1. Sc(C2H3O3N2)(OH)F in P21, gap: HSE06, wavelength: 589, thickness: 500: an independent-particle absorption spectrum (r2SCAN, shifted to HSE06's gap) theoretical height of the onset of absorption above the band gap 0.18 eV, refractive index at 589 nm 1.64, birefringence at 589 nm 0.188
2. tetragonal CoFe$_{3}$Rh$_{8}$O$_{16}$ in #115, gap: HSE06, wavelength: 496, thickness: 200: an independent-particle absorption spectrum (r2SCAN+U, shifted to HSE06's gap) theoretical height of the onset of absorption above the band gap 0.08 eV, refractive index at 496 nm 2.98, birefringence at 496 nm 0.066
3. monoclinic AlAs$_{3}$Te$_{6}$ in #8, gap: HSE06, wavelength: 2000, thickness: 500: an independent-particle absorption spectrum (r2SCAN, shifted to HSE06's gap) theoretical height of the onset of absorption above the band gap 0.40 eV, refractive index at 2000 nm 4.87, birefringence at 2000 nm 1.238
4. monoclinic Ba$_{16}$GeO$_{17}$ in #11, gap: HSE06, wavelength: 589, thickness: 500: an independent-particle absorption spectrum (r2SCAN+rVV10, shifted to HSE06's gap) theoretical height of the onset of absorption above the band gap 0.00 eV, refractive index at 589 nm 2.04, birefringence at 589 nm 0.095
5. triclinic Be$_{4}$Si$_{11}$H$_{21}$ in #2: an independent-particle absorption spectrum (r2SCAN, shifted to HSE06's gap) theoretical height of the onset of absorption above the band gap 0.25 eV, birefringence at 589 nm 0.507, refractive index at 589 nm 2.14
6. W8Mo3Te6S16 in P321: an independent-particle absorption spectrum (r2SCAN, shifted to HSE06's gap) theoretical height of the onset of absorption above the band gap 0.18 eV, birefringence at 589 nm 1.158, refractive index at 589 nm 4.28
7. orthorhombic Ge$_{2}$Se$_{3}$ in #63: an independent-particle absorption spectrum (r2SCAN, shifted to HSE06's gap) theoretical height of the onset of absorption above the band gap 0.40 eV, birefringence at 589 nm 0.259, refractive index at 589 nm 3.03
8. triclinic Mg$_{2}$Zn$_{5}$Al$_{2}$(Br$_{2}$Cl)$_{2}$(OH)$_{14}$F$_{4}$ in #2: an independent-particle absorption spectrum (r2SCAN+rVV10, shifted to HSE06's gap) theoretical height of the onset of absorption above the band gap 0.23 eV, birefringence at 589 nm 0.620
9. monoclinic CaHg(O$_{2}$)$_{2}$ in #14: an independent-particle absorption spectrum (r2SCAN, shifted to G0W0's gap) theoretical height of the onset of absorption above the band gap 0.15 eV, birefringence at 589 nm 0.037, refractive index at 589 nm 2.10
10. Mg3Ga2Te4 in I41/amd: an independent-particle absorption spectrum (r2SCAN+rVV10, shifted to HSE06's gap) theoretical height of the onset of absorption above the band gap 0.57 eV, birefringence at 589 nm 0.110, refractive index at 589 nm 2.92
11. orthorhombic ordered NaCuSe$_{0.5}$S$_{0.5}$ in #59: an independent-particle absorption spectrum (r2SCAN+rVV10, shifted to HSE06's gap) theoretical height of the onset of absorption above the band gap 0.01 eV, birefringence at 589 nm 0.529, refractive index at 589 nm 2.61
12. orthorhombic Li$_{2}$FeRhO$_{4}$ in #74, gap: HSE06, wavelength: 193, thickness: 500: an independent-particle absorption spectrum (r2SCAN+U, shifted to HSE06's gap) theoretical height of the onset of absorption above the band gap 0.06 eV, refractive index at 193 nm 3.12, birefringence at 193 nm 0.529